## Lu6Y4Te15 (C2/m), temperature: 300, carriers: electrons, doping: 19
r2SCAN's bands with HSE06's correction to the gap (with spin-orbit coupling) results
calculated band gap including spin-orbit coupling: 0.94 eV

## Bi16Ge2Si10O47(O2) (P1)
HSE06 results
calculated band gap including spin-orbit coupling: 4.52 eV
theoretical density: 6.64 g/cc
decomposition energy (negative if stable): 27 meV atom⁻¹

## K4Ba4Bi4HfSn3O24 (I4mm)
HSE06 results
calculated band gap including spin-orbit coupling: 0.80 eV

## Ca15OsO16 (Cmmm)
HSE06 results
calculated band gap including spin-orbit coupling: 2.89 eV

## Cs8(NO2)(N3)7 (Pmm2)
HSE06 results
calculated band gap including spin-orbit coupling: 4.33 eV

## TlIn6Al8IrO24 (P2/m)
r2SCANh results
calculated band gap including spin-orbit coupling: 1.65 eV
theoretical density: 6.51 g/cc
decomposition energy (negative if stable): 60 meV atom⁻¹

## Ba18Y11IrMo6O54 (P-1)
HSE06 results
calculated band gap including spin-orbit coupling: 1.37 eV

## Hf15WO32 (P1)
HSE06 results
calculated band gap including spin-orbit coupling: 2.66 eV

## Lu7AgGe4O20 (P1)
HSE06 results
calculated band gap including spin-orbit coupling: 1.90 eV

## LiMg15Al2Te18 (P-1)
HSE06 results
calculated band gap including spin-orbit coupling: 2.86 eV

## Cs8Na4La4H8OF14 (Pmm2)
r2SCAN0 results
calculated band gap including spin-orbit coupling: 4.82 eV
theoretical density: 4.10 g/cc
decomposition energy (negative if stable): 92 meV atom⁻¹

## Ca8PtGe15O40 (P2)
r2SCANh results
calculated band gap including spin-orbit coupling: 3.87 eV
decomposition energy (negative if stable): -1 meV atom⁻¹

## Pb16HgZr15O48 (R3)
HSE06 results
calculated band gap including spin-orbit coupling: 2.37 eV
theoretical density: 8.10 g/cc
decomposition energy (negative if stable): 74 meV atom⁻¹

## Mg31Zn8RuO40 (P4/m)
HSE06 results
calculated band gap including spin-orbit coupling: 2.15 eV

## La12BiMg3Al5Se27 (P1)
HSE06 results
calculated band gap including spin-orbit coupling: 1.83 eV

## Zn13InAsS13 (R3)
r2SCANh results
calculated band gap including spin-orbit coupling: 2.52 eV
theoretical density: 4.27 g/cc
decomposition energy (negative if stable): 48 meV atom⁻¹

## BiCu7Sc6O14 (R-3)
HSE06 results
calculated band gap including spin-orbit coupling: 3.29 eV

## PdSn7Si16O48 (P2)
HSE06 results
calculated band gap including spin-orbit coupling: 3.35 eV

## Sr12PbBi5PtSc5O36 (P1)
r2SCANh results
calculated band gap including spin-orbit coupling: 1.70 eV
decomposition energy (negative if stable): 3 meV atom⁻¹

## PbY8Ta3O21 (C2)
r2SCANh results
calculated band gap including spin-orbit coupling: 1.77 eV
decomposition energy (negative if stable): 18 meV atom⁻¹

## Sr8Al12SbO24I (P-43m)
HSE06 results
calculated band gap including spin-orbit coupling: 2.21 eV

## NiOs15As32 (C2/m)
HSE06 results
calculated band gap including spin-orbit coupling: 1.15 eV

## CaIn2Se4 (R-3m)
HSE06+D3 results
calculated band gap including spin-orbit coupling: 0.77 eV
decomposition energy (negative if stable): 40 meV atom⁻¹

## CuSc31Se32S16 (C2/m)
r2SCANh results
calculated band gap including spin-orbit coupling: 0.88 eV
theoretical density: 4.03 g/cc
decomposition energy (negative if stable): 19 meV atom⁻¹

## Gd12Ga4O23 (Pm)
HSE06 results
calculated band gap including spin-orbit coupling: 3.50 eV

## Hf7SnO16 (P1)
HSE06 results
calculated band gap including spin-orbit coupling: 5.04 eV

## Hf7RuO16 (P1)
HSE06 results
calculated band gap including spin-orbit coupling: 2.30 eV

## CsIr(SO4)2 (C2/m)
HSE06 results
calculated band gap including spin-orbit coupling: 3.71 eV
decomposition energy (negative if stable): -28 meV atom⁻¹

## Ba6Hf5TiO18 (Amm2)
HSE06 results
calculated band gap including spin-orbit coupling: 4.52 eV

## AgAuSe (C2/m)
HSE06 results
calculated band gap including spin-orbit coupling: 0.98 eV

## Zn16RuSi15N32 (P1)
r2SCANh results
calculated band gap including spin-orbit coupling: 2.30 eV
theoretical density: 5.06 g/cc
decomposition energy (negative if stable): 40 meV atom⁻¹

## B17AsN18 (P3m1)
HSE06+D3 results
calculated band gap including spin-orbit coupling: 4.59 eV
theoretical density: 2.29 g/cc
decomposition energy (negative if stable): 91 meV atom⁻¹